Simulation summary

## MgRuB (Fddd, orthorhombic)
r2SCAN results
volume per atom: 13.0 Å^3/atom